Computed values

Task: estimate the DFT (LDA) result for Cu2CaSrAs2 (P-3m1) (under uniaxial strain of +1.5% in the [0001] direction, other dimensions fixed).
Answer: density of states N(E) averaged over approximately E_F ± 0.2 eV 0.138 states/eV per atom

Task: estimate the DFT-PBEsol result for CdHg3PbSe5 (Imm2).
Answer: formation enthalpy -0.27 eV per atom

Q: What does DFT-r2SCAN give for Co3Ni4 (C2/m)?
A: The computed band gap E_g is 0.00 eV.

Q: What does OFR2 give for Pt4CaSrSb4 (P4mm) (biaxial ε_∥ = +1.5%, (001) plane)?
A: The computed band gap E_g is 0.00 eV.

Q: What does DFT-HSE06 give for Au6TaSb (P4/mmm) (constrained to the TaPd6Sb lattice)?
A: The elastic constant C33 is 327.7 GPa, the elastic constant C44 is 34.94 GPa, the Hill-averaged Poisson ratio is 0.461, the aggregate compressional wave velocity V_P is 4.245 km s⁻¹, the isotropic aggregate V_S is 1.142 km s⁻¹ and the Θ_D (elastic) is 155.0 K.

Task: estimate the PET-OMAD-S (machine-learned potential) result for Sc4IrAg2Zn (R-3m).
Answer: arithmetic mean of the Voigt and Reuss shear moduli 39.80 GPa, aggregate Young's modulus Y (VRH) 105.5 GPa, elastic constant C11 164.5 GPa, elastic constant C12 75.66 GPa, elastic constant C13 60.03 GPa and elastic constant C33 189.2 GPa

Task: estimate the DFT-r2SCAN result for VNiSi3 (Cmmm).
Answer: formation enthalpy -0.15 eV per atom

Q: What does DFT-HSE06 give for In2B3N5 (I-4m2) (under 8 GPa) (remark: doubtful)?
A: The orientationally averaged effective hole mass (harmonic average) is 0.627 m0.

Task: estimate the ωB97X result for PdGeTe3 (C2/m) (remark: doubtful).
Answer: computed band gap E_g 5.08 eV

Task: estimate the MS0 result for GaCo5 (Cmmm) (without spin polarization).
Answer: density of states N(E) averaged over approximately E_F ± 0.4 eV 1.215 states/eV per atom

Q: What does DFT (LDA) give for Pt3Sc2Mg2 (R-3m) (biaxial ε_∥ = +3%, (0001) plane)?
A: The computed band gap E_g is 0.00 eV.

Task: estimate the DFT-PBEsol result for Na3NO3Se (R3c) (constrained to the Ag3NO3Se lattice).
Answer: elastic constant C33 81.52 GPa, elastic constant C44 26.52 GPa, Hill-averaged Poisson ratio 0.318, aggregate compressional wave velocity V_P 4.239 km s⁻¹, isotropic aggregate V_S 2.190 km s⁻¹ and Θ_D (elastic) 298.2 K